Computed values

Crystal, Symmetry, Case, Functional, Remark, Result
atomic C adsorbed on Ru(0001) precovered with 5.9 CO per nm², -, 1.02 nm² cell, RPBE//rev-vdW-DF2, the same calculation in rev-vdW-DF2 missed its lab check on clean surfaces, formation energy (against CH4(g) and H2(g)) 1.66 eV; change in adsorption energy from the clean surface (positive if weaker) 0.21 eV
monoclinic zirconium(IV) oxide, -, "As_O defect, 4e site, 3 Zr + 1 O neighbors, mean distance 2.21 Å", HSE06, a further charge may be stable; not checked against measurements, highest stable charge 5 e; lowest stable charge -1 e
rhombohedral (R3m) InGaZnO4 in which 6.25% of the Zn is replaced by Hf ([Hf] = 7.7×10²⁰ cm⁻³), -, "Ga/Zn layer-ordered crystal, periodic neutral dopants, pristine r2SCAN cell, no SOC", LAK on r2SCAN geometries, not checked against measurements, number of free electrons per dopant 2
θ-copper dialuminide, I4/mcm, crystal structure from r2SCAN, PBEsol + Boltzmann transport with a constant relaxation time, the same calculation in r2SCAN missed its lab check on Hall coefficients for a constant mean free path; a component's sign depends on the scattering that is assumed, ordinary weak-field Hall coefficient at 295 K (negative if electron-like) (field along a) 0.642 ×10⁻¹⁰ m³/C; ordinary weak-field Hall coefficient at 295 K (negative if electron-like) (field along c) -0.169 ×10⁻¹⁰ m³/C; ordinary weak-field Hall coefficient at 295 K (negative if electron-like) (averaged over directions) 0.372 ×10⁻¹⁰ m³/C
Mo((CH3)3CN)2(CH3NCH2)(N(CH3)2) adsorbed on Si-terminated tetragonal MoSi2(112), -, -, rev-vdW-DF2, -, longest C-C bond length within the adsorbate 1.54 Å
H interstitial at SiO2/polar GaN interfaces, -, "5.0 Å from interface 1 on the GaN side, Ga-polar GaN(0001)/SiO2, bound to 1 N in the +1 charge state and 3 Ga in the -1 state", HSE06, one site in one model; this method missed its lab check, transition level above valence band of GaN (+1/-1) 2.85 eV; transition level below conduction band of GaN (+1/-1) 0.36 eV; transition level above valence band of amorphous SiO2 (+1/-1) 3.87 eV; transition level below conduction band of amorphous SiO2 (+1/-1) 3.60 eV
Zr2Al, I4/mcm, "(101)-oriented single crystal, current in the (101) plane at 90° to [11-1], completely diffuse boundary scattering at the surfaces", r2SCAN + a Boltzmann size-effect model, not checked against measurements; its bulk resistivity comes from a calculation that missed its lab check, square-wire resistivity at 295 K (5 nm wide) 78.7 μΩ cm; square-wire resistivity at 295 K (10 nm wide) 63.1 μΩ cm; square-wire resistivity at 295 K (20 nm wide) 55.9 μΩ cm
the aqueous oxidation of the Si-H bond of Si(OH)2F-H by peracetic acid, -, "3 further explicit waters, etchant at 1 mol/L, multistep oxidation", LC-ωPBE-D3(BJ)/SMD//B3LYP-D4, this method missed its lab check, "Gibbs energy barrier at 25 °C (largest rise from the reactants or any minimum reached first) 112.2 kJ/mol; log10 of the Eyring rate per bond in s⁻¹ (25 °C, 1 mol/L of etchant) -6.9"
reaction MoOF4(g) + 2/9 (CH3)3CNH2(g) → Mo(s) + 7/9 CF2O(g) + 1/9 CO2(g) + 1/9 N2(g) + 22/9 HF(g), -, -, optB88-vdW//rev-vdW-DF2, "this method missed its lab check, putting depositions too far uphill", electronic reaction energy 3.54 eV; reaction free energy with each gas at 1 bar (200 °C) 2.00 eV; reaction free energy with each gas at 1 bar (300 °C) 1.70 eV; reaction free energy with each gas at 1 bar (400 °C) 1.40 eV
amorphous InGaZnO4 of low density (5.53 g/cm³), -, "In atom (bonded to 6 O; to 5 O without the defect; 2.68 Å from the defect) at interstitial H (charge +1; as a hydroxyl; nearest metals In at 2.6 Å, In at 2.6 Å, In at 2.7 Å, Ga at 2.8 Å and Ga at 2.8 Å)", r2SCAN, "such values missed their lab check, which had only other elements; a learned potential made the glass; includes a lasting rearrangement of the glass", quadrupole coupling C_Q of ¹¹⁵In -237 MHz; field-gradient asymmetry η 0.45
baddeleyite-type hafnium(IV) oxide, -, "Mn_Hf defect, net magnetization 3 μB (q = 0), 4 μB (q = -1)", HSE06, the host also self-traps holes; such energies were too low in their lab check, vertical emission energy if radiative (hole capture at charge -1) 0.72 eV; vertical photoionization energy (hole release from charge 0) 3.30 eV
single gas-phase pair of neutral Sr and Re atoms, -, "different orbitals for different spins, lowest state found", scalar-relativistic CCSD(T), unlike r2SCAN's, net number of unpaired spins (2.6 Å apart) 5
"free-standing α-Al2O3 in the corundum structure (R-3c, (0001) slab, thickness = 6 cation layers)", -, "bare slab, Miller indices for a 4.8 × 4.8 × 13.0 Å cell", r2SCAN on r2SCAN+rVV10 geometries, not checked against measurements, "surface energy (mean of both faces) 1.92 J/m²; energy relative to the bulk α (corundum, R-3c) phase 390.0 meV per cation; magnitude of the difference between its faces' vacuum levels 0.01 eV"
non-crystalline Si3N4 with surface concentrations [NH2] = 4.3 nm⁻² and [NH] = 4.3 nm⁻², -, "etch step (*N)3Si(NH2) + HF(g) + HF(g) → (*N)3SiF + HF(g) + NH3(g) (HF replacing NH2, with a second HF as the proton's relay), Si center with Si-N distances of 1.72, 1.75, 1.77 and 1.77 Å before reaction, 1.72 Å bond cleaved, 1.16 nm² simulation cell", r2SCAN+rVV10, "one patch of a glass that a learned potential made; one site of one small amorphous model; the saddle covers only a later part of the step; the surface is metastable, as it has a lower form", "change in the cell's outward dipole (at the transition state, from the surface before the step) -0.08 e Å; Hirshfeld charge of the reacting Si atom (at the transition state) 0.52 e; Hirshfeld charge of the reacting N atom (at the transition state) -0.21 e"
gas-phase reaction Zr(NMe2)3(dmp) → Zr(NMe2)3 + dmp, -, dmp: 3-dimethylaminopropyl, a collision-limit estimate on PBE0-D3(BJ), not checked against measurements, log10 of an upper bound on the high-pressure rate constant in s⁻¹ (200 °C) -14.1; log10 of an upper bound on the high-pressure rate constant in s⁻¹ (300 °C) -7.9; log10 of an upper bound on the high-pressure rate constant in s⁻¹ (400 °C) -3.6
gaseous Fe(acac)3, -, acac: acetylacetonato, ωB97M(2)//PBE0-D3(BJ), a ground state's spin is unsure, energy of the doublet relative to the sextet -22.7 kJ/mol; energy of the quartet relative to the sextet 40.4 kJ/mol